How well do first-principles methods describe UAl2 (Fd-3m)?

Lattice constant a. In the lab it is 7.8 Å (Cu2Mg type (C15)), 7.766 Å (MgCu2 type) and 7.811 Å (fcc). Calculations give 7.614 Å with PBEsol.

Formation energy. Measurements give -23.6 kcal/mol, or -0.341 eV/atom (formation enthalpy, 298 K), -22.2 kcal/mol, or -0.321 eV/atom (formation enthalpy, 298 K) and -22.3 kcal/mol, or -0.322 eV/atom (formation enthalpy). Calculations give -0.191 eV/atom with PET-OMat-S (machine-learned potential) and -0.274 eV/atom with r2SCAN.

C12. Measurements give 39.2 GPa (cubic, single crystal, 298 K, ultrasonic pulse-echo). Calculations give 33.4 GPa with r2SCAN.

Band gap. Experiment gives 0 eV (a metal, no gap). Calculations give 0.00 eV with TM, 0.00 eV with LDA, 0.00 eV with r²SCAN+SOC, 0.00 eV with PBEsol+SOC, 0.00 eV with AM05, 0.00 eV with r2SCAN, 0.00 eV with optB88-vdW, 0.00 eV with HISS, 0.00 eV with BEEF-vdW, 0.00 eV with HSE06, 0.00 eV with PBEsol and 0.00 eV with WC.

Bulk modulus. Experiment gives 83 GPa. Calculations give 81.2 GPa with r2SCAN.